r²SCAN+rVV10 gives the reaction As-Se + HF → As-F + H-Se of one molecule with one As-Se bond in amorphous As2Se3 (at one 2.49 Å bond picked for a low transition state, with the attacked As bonded to 3 Se, and the leaving Se to 2 As at an angle of 90° to the bond, at the transition state) (remark: a learned potential made the glass) a net atomic charge on the attacked As (Bader) of 0.85 e, a q_Bader(leaving Se) of -0.36 e, a Bader charge on the F atom of the molecule of -0.72 e and a net atomic charge of the transferred H from Bader analysis of 0.31 e.